Formula; System; Method; Remark; Result
Si(100)-(2×1), with one Br on each dimer atom; "etch step (*Si)2SiBr2 + Br(g) → (*Si)SiBr3 + *Si• (Br• breaking the Si-Si back bond; once the site has reacted with 1 Br2), 1.18 nm² cell"; RPBE//r2SCAN+rVV10; "r2SCAN+rVV10 missed its lab check on barriers; a barrierless path may exist; a lower path may exist; includes the strain of a crowded layer; one ligand starts as a bridge to another atom; other bonds change too; semilocal DFT tends to lower or remove radicals' barriers; the saddle covers only part of the step"; activation barrier in the reverse direction 0.72 eV
Si dangling bond back-bonded to three Si atoms near the interface of a Si(001)/SiO2/HfO2 stack; 0.6 Å into the Si from interface 4, the lower (001) face of Si against SiO2, total charge 0, reaction: Si-H + H2O → Si-OH + H2; RPBE; "one path at one site in one model; an end point may not be fully relaxed; the products have a lower arrangement; not checked against measurements"; energy of the transition state relative to the final state 1.55 eV
germanium dangling bond with two Ge neighbors and one O neighbor, near the interface between Ge(001) and Al2O3; 0.3 Å into the Ge from interface 2, the lower (001) face of Ge against Al2O3, total charge 0, reaction: Ge• + H2 → Ge-H + H; LC-ωPBE; "one path at one site in one model; the released atom ends up bonded, not free; an end point may not be fully relaxed; more than one step, with one saddle converged; not checked against measurements"; energy of the transition state relative to the final state 1.05 eV
bare (0001) surface of α-Al2O3; reaction MoF6 → MoF5* + F* (dissociative adsorption), 1.37 nm² cell; r2SCAN+rVV10; "this method missed its lab check on barriers; a barrierless path may exist; a lower path may exist; other bonds change too; the path was followed in a higher electronic state; the saddle covers only part of the step; the saddle may be that of another motion"; ΔE‡_rev 3.70 eV